DFT results

compound & system & theory & remark & result \\
\hline
gas-phase protolysis Pt(MeCp)(CH3)2Cl + HCl → Pt(MeCp)(CH3)Cl2 + CH4 & - & PBE0-D3(BJ)//ωB97X-D3(BJ) & the same calculation in ωB97M-V missed its lab check on activation energies & ΔH$_{TS}$ (298 K, singlet, step 2 of 2, vs. separated reactants) 122.2 kJ mol⁻¹ \\
gas-phase ligand exchange Rh(hfac)(CO)2 + BH3 → RhH(CO)2 + BH2OC(CF3)(CHC(CF3)(O)) & hfac: hexafluoroacetylacetonate & r2SCAN-D4//ωB97X-D3(BJ) & not checked against measurements; one step's saddle wasn't found in DFT & ΔH$_{TS}$ (298 K, singlet, step 2 of 2, vs. separated reactants) -41.7 kJ mol⁻¹ \\
the gas-phase ligand exchange SnCl2 + BBr3 → SnBrCl + BBr2Cl & - & PW6B95-D3(BJ)//ωB97X-D3(BJ) & not checked against measurements & ΔH$_{TS}$ (298 K, singlet, step 1 of 2, vs. separated reactants) -16.8 kJ mol⁻¹ \\
the gas-phase silylation Ir(EtCp)(CO)2 + SiH4 → Ir(SiH3)(CO)2 + EtCpH & EtCpH: 1-ethylcyclopentadiene & PBE0-D3(BJ)//ωB97X-D3(BJ) & not checked against measurements & ΔH$_{TS}$ (298 K, singlet, step 2 of 2, vs. separated reactants) 108.5 kJ mol⁻¹ \\
the gas-phase insertion TiI4 + GeH2 → Ti(GeH2I)I3 & - & ωB97M-V//ωB97X-D3(BJ) & this method missed its lab check on activation energies & ΔH$_{TS}$ (298 K, singlet, step 2 of 2, vs. separated reactants) -120.5 kJ mol⁻¹ \\
exchange reaction B(CH$_2$CH$_3$)$_2$(CH$_3$)(g) + Zn(C$_2$H$_5$)$_2$(g) → B(CH$_2$CH$_3$)$_3$(g) + Zn(C$_2$H$_5$)(CH$_3$)(g) & - & PW6B95-D3(BJ)//ωB97X-D3(BJ) & not checked against measurements & ΔH$_{TS}$ (298 K, singlet, step 1 of 2, vs. separated reactants) 12.1 kJ mol⁻¹ \\
exchange reaction IrCl(CO)$_3$(g) + Si$_2$H$_6$(g) → IrH(CO)$_3$(g) + SiH$_3$SiH$_2$Cl(g) & - & PBE0-D3(BJ)//ωB97X-D3(BJ) & not checked against measurements & ΔH$_{TS}$ (298 K, singlet, step 2 of 2, vs. separated reactants) 27.6 kJ mol⁻¹ \\
the gas-phase ligand exchange RhCl3 + GeH4 → RhHCl2 + GeH3Cl & - & r2SCAN-D4//ωB97X-D3(BJ) & not checked against measurements; a ground state's spin is unsure; a lower saddle may exist & ΔH$_{TS}$ (298 K, singlet, step 1 of 2, vs. separated reactants) -50.9 kJ mol⁻¹ \\
exchange reaction TaHI$_4$(g) + AlH$_3$(g) → TaH$_2$I$_3$(g) + AlH$_2$I(g) & - & r2SCAN-D4//ωB97X-D3(BJ) & not checked against measurements & ΔH$_{TS}$ (298 K, singlet, step 2 of 2, vs. separated reactants) -78.9 kJ mol⁻¹ \\
gas-phase reaction CoCp(CO)2 + SiF(OSiH3)3 → CoF(CO)2 + Si(OSiH3)3(cyclo[CHCHCHCHCH]) & second reactant: a molecular model of a fluoride; surface modeled: silica & PBE0-D3(BJ)//ωB97X-D3(BJ) & not checked against measurements; another of the model's groups binds in the highest saddle, which may lie too low & ΔH$_{TS}$ (298 K, singlet, step 2 of 2, vs. separated reactants) 206.4 kJ mol⁻¹ \\